DFT results

crystal	symmetry	system	theory	remark	result	measured
FeSO$_{4}$	#31	-	r2SCAN+rVV10	not the ground state	maximum site-projected spin moment 3.570 μ_B	FeSO4 (orthorhombic, Cmcm): ordered moment = 4.1 μB (for Fe, 4.2 K)
K$_{2}$MnGeF$_{6}$	#148	-	r2SCAN meta-GGA	-	maximum site-projected spin moment 4.393 μ_B	-
hexagonal Y$_{2}$O$_{3}$	#164	O-site P (6-fold site), 1 of 18 replaced	r2SCAN+D3(BJ)	doubtful: differences from other cells or methods may come from unequal k-meshes, smearings or other settings	maximum site-projected spin moment 0.579 μ_B	-
LaCrF$_{6}$	#225	neutral Cu interstitial, 32-site supercell	HSE06 hybrid DFT	-	maximum site-projected spin moment 2.577 μ_B	-
BaCu$_{3}$O$_{4}$	#65	-	r2SCAN+D4	-	maximum site-projected spin moment 0.567 μ_B	-
TlCrOsO6	P312	(11-20) surface, 5.1 Å film	HSE06 hybrid DFT	-	maximum site-projected spin moment 0.942 μ_B	-
TiVCoAl(110) surface	#216	10.5 Å thick film	DFT-LDA	-	maximum site-projected spin moment 1.738 μ_B	-
TlNiO3	Pnma	(001) surface, 10.4 Å film	HSE06 hybrid DFT	-	maximum site-projected spin moment 1.074 μ_B	-
In$_{15}$PdSb$_{16}$	#217	-	r2SCAN meta-GGA	doubtful	maximum site-projected spin moment 0.000 μ_B	-
Mg2Cr2O7	-	(110) film, about 15 Å thick (on the ordered crystal's own axes), with S for the outermost O	HISS	-	maximum site-projected spin moment 1.561 μ_B	-
manganese carbonate(010)	P2/c	14.3 Å film	vdW-DF-C09	not the ground state	maximum site-projected spin moment 4.621 μ_B	-
TbTlSe$_{2}$	#166	-	PBEsol+U+SOC	-	maximum site-projected spin moment 5.853 μ_B; maximum absolute m$_{orb}$ over all atomic sites 1.972 μ_B	-
beta′-MoO$_{3}$	-	Mo-site Y (site 2 of 2), 1 of 8 replaced	r2SCAN meta-GGA	-	maximum site-projected spin moment 0.593 μ_B	-
post-perovskite MgGeO$_{3}$	-	Ge-site Mo, 1 of 6 replaced	LDA+U	doubtful: differences from other cells or methods may come from unequal k-meshes, smearings or other settings	maximum site-projected spin moment 1.730 μ_B	-
MnSe	#119	-	r2SCAN meta-GGA	-	maximum site-projected spin moment 4.382 μ_B	-
Ac2MnNiO6	C2/m	-	DFT (PBEsol)	-	maximum site-projected spin moment 2.668 μ_B	-
CuMoO$_{4}$-III	-	-	r2SCAN+rVV10	not the ground state	maximum site-projected spin moment 0.687 μ_B	-
VNbO$_{4}$	#13	-	r2SCAN meta-GGA	-	maximum site-projected spin moment 1.595 μ_B	-
La$_{4}$Co$_{3}$NiO$_{10}$	#2	-	HISS	-	maximum site-projected spin moment 2.642 μ_B	-
CdRhF$_{6}$	#148	-	r2SCAN+rVV10	-	maximum site-projected spin moment 0.643 μ_B	-
Cs$_{2}$RbFeF$_{6}$	#225	-	r2SCAN+rVV10	-	maximum site-projected spin moment 4.173 μ_B	-
Ca2MnBr6	C2/m	sheet, 2 layers	optPBE-vdW	-	maximum site-projected spin moment 4.419 μ_B	-
KMnCO$_{3}$F	#188	-	DFT (PBEsol)	not the ground state	maximum site-projected spin moment 4.242 μ_B	-
monoclinic InVO4	C2/m	C substituting for O (site 4 of 5), 1 in 16	HISS	doubtful: differences from other cells or methods may come from unequal k-meshes, smearings or other settings	maximum site-projected spin moment 0.981 μ_B	-
2H-VSe$_{2}$	#194	2D sheet, 3L	HSE06+D3(BJ)	-	maximum site-projected spin moment 1.363 μ_B	-
TaMo$_{3}$Se$_{6}$Te$_{2}$	#156	-	HSEsol	-	maximum site-projected spin moment 0.468 μ_B	-
RbKMnF$_{6}$	#216	-	r2SCAN+rVV10	-	maximum site-projected spin moment 2.564 μ_B	-
NiSeO$_{3}$(100) surface	#62	11.7 Å thick film	r2SCAN meta-GGA	not the ground state	maximum site-projected spin moment 1.708 μ_B	-
Ca7CuPt2O12	C2	-	r2SCAN+D3(BJ)	-	maximum site-projected spin moment 0.626 μ_B	-
K2PtCl6-type Rb$_{2}$ZrCl$_{6}$	-	neutral Rb vacancy defect, 36-site supercell	DFT-LDA	-	maximum site-projected spin moment 0.046 μ_B	-
Ba$_{2}$UCu$_{2}$S$_{5}$	#12	-	TASK	-	maximum site-projected spin moment 2.162 μ_B	-
KOsOBr$_{4}$	-	K-site Na in a sheet, 1 of 4 replaced	HSE06 hybrid DFT	-	maximum site-projected spin moment 0.205 μ_B	-